Simulation summary

formula & symmetry & case & theory & remark & result & experiment \\
\hline
NiPt2Mo & P4/mmm, tetragonal & - & SOGGA & - & formation energy per atom -0.10 eV per atom & - \\
Nb3MoRu2 & Cmmm & -1.5% biaxial strain in the (001) plane & PBEsol & - & lowest Γ-point phonon frequency excluding acoustic modes (imaginary reported as negative) 126.0 cm-1 & - \\
In2LaRbCl6 & R3, rhombohedral & - & PBEsol & - & hole effective mass mh* harmonically averaged over directions 1.712 mₑ; Hill-averaged shear modulus GH 2.85 GPa; Young's modulus E in the Hill approximation 7.96 GPa; second-order elastic constant C11 22.57 GPa; second-order elastic constant C12 18.48 GPa; second-order elastic constant C13 10.28 GPa & - \\
Zn2Cd2SeTe3 & R3m, rhombohedral & - & HSE06 & - & computed smallest valence-to-conduction band gap at the same k-point 1.367 eV & - \\
CaBa3Te4 & Cmmm, orthorhombic & (001)-plane biaxial strain: +1% & HSE06 & - & computed smallest valence-to-conduction band gap at the same k-point 2.297 eV & - \\
Mg2Zn2SeTe3 & Cm & on the lattice of Mg2Zn2STe3 & r²SCAN & - & average distance from each atom to its closest neighbor 2.572 angstrom; ⟨dNN⟩ (Se site, 4-fold coordination) 2.536 angstrom & - \\
Ga5N3As2 & R3m, rhombohedral & (10-10)-plane biaxial strain: +2%, cell clamped out of plane & r²SCAN & - & average distance from each atom to its closest neighbor 2.087 angstrom; minimum first-shell distance around N 1.951 angstrom; longest N–neighbour distance in the first coordination sphere 2.138 angstrom & - \\
In5NAs3Sb & R3m, rhombohedral & - & SevenNet-0 (machine-learned potential) & - & Hill-averaged shear modulus GH 12.61 GPa; Young's modulus E in the Hill approximation 34.76 GPa; second-order elastic constant C11 64.93 GPa; second-order elastic constant C12 43.39 GPa; second-order elastic constant C13 32.66 GPa; second-order elastic constant C33 79.47 GPa & - \\
TiRh2In & P4/mmm & - & HSE06 & - & DOS near EF (about ±0.2 eV) 0.409 states/eV per atom; avg. Fermi velocity vF 4.969 10⁵ m/s & - \\
CsCuF5 & C2/m & on the lattice of CsAgF5 & PBEsol & - & ⟨dNN⟩ (Cu site, 6-fold coordination) 1.876 angstrom & - \\
IrPdHf2 & Fm-3m, cubic & in the unit cell of Hf2MnIr & HSE06 & - & computed E_gap 0.00 eV & - \\
Na2AsPS4 & P1 & - & r2SCAN+D3(BJ) & doubtful: it includes the strain energy of another functional's geometry & mixing energy relative to NaAsS2 and NaPS2 in the Cc structure -0.767 meV/atom & - \\
Al3Pd2PtZr3 & P-62m, hexagonal & - & PBEsol & - & second-order elastic constant C33 170.7 GPa; second-order elastic constant C44 75.61 GPa; ν (Hill average) 0.378; speed of sound (longitudinal, polycrystalline) 5.049 km s⁻¹; speed of sound (shear waves, polycrystal) 2.239 km s⁻¹; Debye temperature ΘD from the average sound velocity 290.2 K & - \\
Cs3PS3 & R3m, rhombohedral & - & r²SCAN & without LO-TO splitting & highest optical phonon frequency at Γ 446 cm-1 & - \\
BaAg3Pb & I4mm & - & PBEsol & - & DOS near EF (about ±0.2 eV) 0.480 states/eV per atom & - \\
Ni4ZrTi2Sb4 & I-42m, tetragonal & - & r²SCAN & - & computed E_gap 0.84 eV & - \\
VPd2Zn & P4/mmm & - & PBEsol & doubtful & dimensionless electron–phonon coupling λel-ph 0.342 & - \\
RhAgCs2Cl6 & P-3m1, trigonal & (10-10)-plane biaxial strain: +1% & PBEsol & - & energy difference ΔE with respect to the unstrained lattice 0.401 meV/atom; average in-plane normal stress (+ tensile, − compressive) 0.219 GPa & - \\
SnGe4Si & Imm2, orthorhombic & - & GFN1-xTB (tight binding) & - & lowest Γ-point phonon frequency excluding acoustic modes (imaginary reported as negative) 40.35 cm-1 & - \\
Al3InAsSb3 & R3m, rhombohedral & - & PBEsol & - & V/N 28.7 Å^3/atom & - \\
PtRhNb6 & Pm-3, cubic & - & PBEsol & - & speed of sound (longitudinal, polycrystalline) 5.678 km s⁻¹; speed of sound (shear waves, polycrystal) 2.907 km s⁻¹; Debye temperature ΘD from the average sound velocity 379.0 K & - \\
CuAgCd & I4mm, tetragonal & - & PET-OMAD-S (machine-learned potential) & doubtful: it relaxed to a cell whose proportions differ from the given one's by over 8% & lowest Γ-point phonon frequency excluding acoustic modes (imaginary reported as negative) 112.9 cm-1 & - \\
Al2SiO5 & Pnnm, orthorhombic & - & HSE06 & - & computed E_gap 6.83 eV & band gap = 9.2 eV (andalusite, 300 K, normal-incidence specular reflectance) \\
NbAlO4 & P2/c, monoclinic & - & LDA & - & computed smallest valence-to-conduction band gap at the same k-point 3.369 eV & - \\
CdSiP2 & I-42d, tetragonal & (100)-plane biaxial strain: +2% & HSE06 & - & computed smallest valence-to-conduction band gap at the same k-point 2.151 eV & unstrained CdSiP2 (chalcopyrite, I-42d): smallest direct gap = 2.71 eV (90 K, thermoreflectance) \\
AuSbS2 & Pm, monoclinic & - & rev-vdW-DF2 & - & incompressibility 20 GPa & - \\
Ca2NiPtGa & Imm2 & at 3 GPa & r²SCAN & - & lowest Γ-point phonon frequency excluding acoustic modes (imaginary reported as negative) 104.1 cm-1 & - \\
PtPdBr6 & R-3, rhombohedral & in the unit cell of NiPtBr6 & PBEsol & doubtful: a missing or small moment may come from starting with too little spin, or none; without LO-TO splitting & highest optical phonon frequency at Γ 218 cm-1 & - \\
Al2Cu4Y & I4/mmm, tetragonal & - & PBEsol & - & V/N 14.5 Å^3/atom & - \\
Ca2SbAu & I4/mmm, tetragonal & - & r²SCAN & - & highest Γ-point phonon frequency of the simulation cell 197.5 cm-1 & - \\
Li3PS4 & I-42m, tetragonal & in the unit cell of Li3PSe4 & LDA & - & computed smallest valence-to-conduction band gap at the same k-point 2.715 eV & - \\
Ag2CdGeS2TeSe & P1 & - & r²SCAN & - & me* 0.11 mₑ & - \\